Calculated properties

compound, case, theory, remark, areal density of contacts from the film's H to the electrode's Ti [per nm²], shortest length of contacts from the film's H to the electrode's Ti [Å], mean length of contacts from the film's H to the electrode's Ti [Å], areal density of contacts from the film's O to the electrode's Ti [per nm²], shortest length of contacts from the film's O to the electrode's Ti [Å], mean length of contacts from the film's O to the electrode's Ti [Å]
"shorted FeCAP made of (001)-oriented Pca21 ZrO2 and (111)-oriented, titanium-terminated TiN electrodes", "8 cation planes thick, rock-salt TiN strained to fit the film, abrupt single-domain model, polarization counted from cubic fluorite, with 1/2 H added for each outermost cation at its top interface, polarized away from the top interface, at the interface that the polarization points away from", r2SCAN+rVV10, not checked against measurements, 11.3, 1.99, 2.08, 22.5, 2.05, 2.16